Calculated properties

ZrCl4 on amorphous SiO2 bearing 2.1 nm⁻² –OSi(CH3)3 and 2.1 nm⁻² OH, coverage 0.69 per nm², intact
functional: r²SCAN+rVV10
remark: distant slab atoms move, so it may depend on the cell's size; one small patch, and a learned potential made the glass; the surface is metastable, as it has a lower form
net atoms-in-molecules (Bader) charge on the adsorbate: -0.08 e
adsorbate-induced shift of the vacuum level: 0.67 eV

F on O's site in amorphous Ga-Zn oxide (Ga:Zn = 1:2), charge +1, as a fluoride ion, with F bonded to Ga at 1.92 Å, Zn at 2.15 Å, Zn at 2.34 Å
functional: r²SCAN
remark: a learned potential made the glass
largest harmonic vibrational wavenumber with only the defect atoms free to move: 404 cm⁻¹
net charge on that F (Bader partitioning): -0.80 e

Ga-O bond breaking by HCl(aq) in Ga2O3 modeled as a Ga(OH)2(H2O)-OGa(OH)2(H2O) cluster, 3 further explicit waters, etchant at 1 mol/L, its parts already together, a path on which the metal first binds the new group
functional: PBE0-D3(BJ)/SMD//B3LYP-D4
remark: this method missed its lab check; the change with temperature is unreliable; the metal has fewer neighbors than in many solids, so may react far more easily than its film; the metal may hold too few waters; ωB97M-V's barriers on metals are below measured ones; forms with a further bridge, which can be much lower, were left out
common logarithm of the transition-state theory (TST) rate per bond per second with 1 molar pre-associated etchant at 80 °C: 8.1

intrinsic stacking fault on the (111) plane of an fcc Cu0.75Pd0.25 random solid solution, without segregation
functional: PBEsol on r²SCAN geometries
remark: the same calculation in r2SCAN missed its lab check
stacking-fault energy γSF: 61.3 mJ/m²

amorphous Si3N4 with 4.3 NH2 and 4.3 NH per 100 Å² of surface, reaction N-H* + SiMe3Cl → N-SiMe3* + HCl (SiMe3Cl = chlorotrimethylsilane), 1.16 nm² cell
functional: r²SCAN+rVV10
remark: its edge-sharing tetrahedra may be unusually reactive; one patch of a glass that a learned potential made; the slab has a lower form
Si-N distance of the bond formed in the reaction, in the product geometry: 1.72 Å

gas-phase dissociative ionization e⁻ + ZrCl3(NHMe) → ZrCl2(NHMe) + Cl⁺ + 2 e⁻
functional: r²SCAN-D4//ωB97X-D3(BJ)
remark: not checked against measurements
0 K thermochemical threshold energy: 18.04 eV

Si2Cl6 adsorbed on the clean NiSi(010) surface, indexed in the Pnma setting with b shortest, coverage 0.89 per nm², reacted: split into Si2Cl4 (on Ni and Si) and 2 × Cl (on Si), 2 Si-Cl bonds opened
functional: r²SCAN+rVV10
remark: not checked against measurements; the thin slab distorts; the surface is metastable, as it has a lower form; other products may be lower
reactive chemisorption energy, gas-phase reference (negative = exothermic): -2.79 eV

single In atom on freestanding monolayer h-BN with a tetravacancy (one B and its three nearest neighbours missing)
functional: HSE06+rVV10 on r²SCAN+rVV10 geometries
remark: the same calculation in r2SCAN+rVV10 missed its lab check
Eb at the lowest-energy site, relative to the free atom (positive = bound): 1.10 eV
ETS − E_free atom for penetration through the sheet: 1.69 eV
energy at the most stable site relative to an adatom on the pristine sheet: -0.79 eV
relative energy of the pass-through transition state (zero: adatom on pristine sheet): 1.99 eV

1H-NbS2 monolayer, free-standing, with one top-side S point vacancy and one Cs atom
functional: rev-vdW-DF2
remark: the same calculation in r2SCAN+rVV10 missed its lab check; a site away from the opening is lower
Eb at the lowest-energy site, relative to the free atom (positive = bound): 3.54 eV
ΔE at the most stable site vs. bulk Cs: -2.82 eV
energy at the most stable site relative to an adatom on the pristine sheet: 0.23 eV

fcc Rh, Ni on a lattice site
functional: GGA-PBEsol
remark: this method missed its lab check
formation energy relative to the unstrained crystal at -1.5% hydrostatic volume strain: -74 meV
formation energy relative to the unstrained crystal at +1.5% hydrostatic volume strain: 68 meV
strain-induced change in formation energy, (111) biaxial strain of -2%: -171 meV
strain-induced change in formation energy, (111) biaxial strain of +2%: 109 meV
formation energy change ΔE_form (uniaxial stress ∥ [100], -1% strain): -21 meV
formation energy change ΔE_form (uniaxial stress ∥ [100], +1% strain): 16 meV

a free-standing (001) film of 6 cation layers cut from polar orthorhombic (Pca21) Hf0.5Zr0.5O2, polar axis c, Hf and Zr in alternate planes, with 1 NH3 taken up on each face per 26 Å² cell, faces named by its polarization as cut
functional: HSE06 on r²SCAN+rVV10 geometries
remark: not checked against measurements; the film left that phase as it relaxed, and what it became depends on the search
slab energy in excess of the bulk crystal and free NH3 at 0 K, divided by the total area of both surfaces: 0.814 J/m²
total energy referenced to the bulk monoclinic (P21/c) crystal and isolated NH3 molecules at T = 0 K: 291.2 meV per cation

single W adatom on a single pseudomorphic layer of Ag on Mo(110)
functional: RPBE
remark: not checked against measurements; the clean slab's structure differs between functionals; the added element's arrangement is assumed
lowest hopping diffusion barrier: 0.249 eV
adatom–substrate atom exchange barrier: 0.401 eV

dissociation of adsorbed CCHCHCHCHO into adsorbed CCHCHCHCO and H on Ni(111)
functional: harmonic transition-state theory on optB88-vdW//rev-vdW-DF2
remark: the same calculation in rev-vdW-DF2 missed its lab check on barriers
log10(kf/s⁻¹) at 200 °C: 7.2
log10(kf/s⁻¹) at 300 °C: 8.3
log10(kf/s⁻¹) at 400 °C: 9.1
log10 of the reverse rate constant in s⁻¹ at 300 °C, per site at unit coverages: 5.3

Si-N bond breaking by H3PO4(aq) in SiCN modeled as a Si(NH2)3-N(CH3)2 cluster, 3 further explicit waters, etchant at 1 mol/L, associative path
functional: ωB97M-V/SMD//B3LYP-D4
remark: this method missed its lab check
Gibbs free energy of the reactant complex relative to the separated reactants at 25 °C: -37.5 kJ mol⁻¹
relative Gibbs energy of TS1 (Si-O bond forming and H transfer, 25 °C, separated reactants taken as zero): -4.8 kJ mol⁻¹
ΔG(separated reactants → intermediate adduct) at 25 °C: -94.4 kJ mol⁻¹
G_rel(TS2) at 25 °C (Si–N bond rupture, isolated reactants = 0): -46.0 kJ mol⁻¹
relative free energy of the product complex (PC) at 25 °C, with the sum of the isolated reactants set to zero: -104.7 kJ mol⁻¹

monoclinic HfO2, F substituting for O, charge 0, spin 1/2, on the O site with 3 Hf at a mean 2.08 Å, about C1 symmetry, nucleus: O with 4 Hf at 2.12 to 2.28 Å, 2.13 Å from the atom with the most spin
functional: r²SCAN on HSE06 geometries
electric quadrupole interaction constant eQV_zz/h of O-17: 0.37 MHz
site spin magnetisation (Voronoi-cell integration): 0.084 electrons

OSG (SiCOH) with a Si-CH2-Si to Si-O-Si ratio of 1:3 (Si32C16O48H32 cell), reaction Si-C + H2 → Si-H + H-C of one molecule with one Si-C bond, at one 1.87 Å bond picked as typical, with the attacked Si bonded to 1 O and 3 C, and the leaving C to 2 H and 2 Si at angles of 109°, 110° and 116° to the bond
functional: r²SCAN+rVV10
remark: barely checked against measurements; the glass is a bond-switching model; other bonds change too; probably about 0.2 eV too low, to judge by coupled cluster on molecules
transition-state energy relative to the gas-phase molecule and pristine glass: 3.05 eV
E_act with respect to the molecule's most favorable state next to the bond: 3.14 eV

electron-induced dipolar dissociation of gaseous AsI2 into I⁻ and AsI⁺
functional: B2GP-PLYP-D3(BJ)//ωB97X-D3(BJ)
remark: not checked against measurements
0 K thermochemical threshold energy: 7.43 eV

4H-SiC, O–H defect pair (O_i–H_i), 4H polytype, charge 0, spin 1/2, about C1 symmetry, nucleus: Si with 4 C at 1.87 to 1.90 Å, 2.75 Å from the atom with the most spin
functional: PBEsol on HSE06 geometries
remark: this charge is never the stable one
site spin magnetisation (Voronoi-cell integration): 0.051 electrons

the gas-phase reaction cyclo[C(CH2CH3)CH2CH2CH2CH] → cyclo[C(CH2CH3)CH2CH2CHCH] + H
functional: a collision-limit estimate on CCSD(T)//PBE0-D3(BJ) with Lindemann falloff
remark: not checked against measurements
decadic logarithm of the maximum rate coefficient in s⁻¹ at 300 °C in 100 Pa of N2: -15.4

rutile TiO2 (space group P42/mnm), Y on Ti's site
functional: r²SCAN
Bader charge of the Y atom in charge state +1: 2.27 e
Bader charge of the Y atom in charge state -1: 2.24 e

step in which adsorbed Al(CH3)3 and adsorbed NiCl2 react to give adsorbed Al(CH3)3Cl and adsorbed NiCl on Al/Ni-terminated NiAl(110)
functional: RPBE//rev-vdW-DF2
remark: this method puts whole depositions too far uphill
reaction energy with each species adsorbed separately: 0.14 eV

amorphous indium gallium zinc oxide with an atomic ratio of In:Ga:Zn = 3:2:1, O atom (bonded to 2 In and 1 Ga; 3.81 Å from the defect) at interstitial H (charge +1; as a hydroxyl; nearest metals Ga at 2.4 Å, Ga at 2.7 Å, In at 2.8 Å, Ga at 3.1 Å and Ga at 3.4 Å)
functional: LAK on r²SCAN geometries
remark: such values missed their lab check; a learned potential made the glass
¹⁷O quadrupolar coupling constant C_Q: 4.90 MHz

amorphous InGaZnO4 of low density (5.24 g/cm³), O atom (bonded to 1 Ga and 2 Zn; 3.39 Å from the defect) at an O vacancy holding one H (charge +1; as H on metal; the missing O was bonded to 2 Ga and 1 Zn; nearest metals Ga at 1.8 Å, Ga at 1.9 Å, Zn at 2.6 Å, Zn at 3.0 Å and Zn at 3.2 Å)
functional: r²SCAN
remark: not checked against measurements; a learned potential made the glass; without the cell's charged background, about 0.2 eV higher per unit of positive charge; with the core hole its sign may differ
O 1s BE shift (initial state only) vs. mean O BE of the defect-free film: -0.59 eV
O 1s binding energy shift in the initial-state approximation, relative to the same atom without the defect: -0.03 eV

gas-phase reaction BCl3(NH3) → BCl3 + NH3
functional: CCSD(T)//PBE0-D3(BJ)
bond dissociation enthalpy (BDE) at 298 K: 99.2 kJ mol⁻¹

amorphous Al2O3 with 7.2 OH per nm², surface O atom (bonded to H and Al, and to Ga of the adsorbate; 0.6 Å below the adsorbate-free surface's top heavy atom) beside intact adsorbed GaEt3, coverage 0.90 per nm²
functional: r²SCAN ΔSCF on r²SCAN+rVV10 geometries
remark: its lab check passed, but had no case like this; one small patch, and a learned potential made the glass; the surface is metastable, as it has a lower form
EB(O 1s) (adsorbate-free surface E_vac = 0, calibrated to one experimental line): 536.99 eV
O 1s binding energy shift relative to the substrate peak: 0.96 eV
initial-state term of ΔEB(O 1s) relative to the substrate line: 0.44 eV
O 1s final-state shift vs. the substrate line: 0.52 eV

Si2N2O on Si(001), Si dangling bond (backed by three Si, a centre of the Pb family) near the interface, 0.8 Å into the Si from interface 1, total charge 0, reaction: Si-H + H′2 → Si-H′ + HH′
functional: RPBE
remark: one path at one site in one model; the same calculation in HSE06 missed its lab check
IS energy vs. isolated neutral passivated site + H2(g): 0.91 eV
saddle-point energy measured from the neutral passivated site and a gas-phase H2 molecule at infinite separation: 3.19 eV
E_final − [E(isolated neutral passivated site) + E(H2, gas)]: 0.87 eV

the gas-phase dissociative ionization e⁻ + MoH(CO) → MoH⁺ + CO + 2 e⁻
functional: CCSD(T)//ωB97X-D3(BJ)
remark: not checked against measurements
0 K thermochemical threshold energy: 8.49 eV

NH2 adsorbate layer on Si-terminated PtSi(011), indexed with b < a < c, 1.58 nm² cell
functional: r²SCAN+rVV10//rev-vdW-DF2
remark: not checked against measurements; the surface itself rearranges; at best metastable in rev-vdW-DF2; may be far too high, as forms that rebuild the surface were set aside
adlayer formation energy per adsorbate at 12.7/nm², with gaseous NH3 and H2 as reference states: -0.20 eV
adlayer formation energy per adsorbate at 13.3/nm², with gaseous NH3 and H2 as reference states: 0.02 eV

ZnEt2 adsorbed on bare β-Ga2O3(010), coverage 0.73 per nm², intact
functional: HSE06-D3//r²SCAN+rVV10
remark: not checked against measurements; the surface is metastable, as it has a lower form; at best metastable, as a reacted form is lower in r2SCAN+rVV10
adsorption energy, defined as E(adsorbate/surface) − E(surface) − E(free adsorbate): -2.42 eV

hcp Co (space group P63/mmc, hexagonal), Si-vacancy complex (V_Co–Si_Co), in the lowest form on its migration path
functional: RPBE
local magnetic moment on the solute atom: -0.1 Bohr magnetons
ΔM_tot (defective minus pristine cell): -3.6 Bohr magnetons

an O vacancy with added H near the interface of La-doped HfO2/SiO2 on Si(001), 0.2 Å into the amorphous HfO2 from interface 2, the first interface of SiO2 with HfO2
functional: TASK
remark: one site in one model; the passivant doesn't stay bonded at the defect; includes a wider rearrangement of the stack; its depth differs with its charge; the same calculation in HSE06 missed its lab check
Et − Ev (+3/+1), Si: 0.00 eV

rutile TiO2 supercell (16 formula units) containing 1 oxygen vacancy and 2 Al substituting for Ti, lowest arrangement found, (101) film clamped to the lattice of SnO2, space group P1, the ideal rutile cell's axes, single domain at 0 K and fixed strain
functional: r²SCAN+rVV10 with PBEsol's Born charges and ε∞
remark: this method missed its lab check; the rutile cell can't hold a distortion that may lower it; for one orientation of the dopants; undoped rutile TiO2 comes out much too soft
lowest principal static dielectric constant: 28.7
second-largest principal static dielectric constant: 81.9
maximum principal static relative permittivity: 355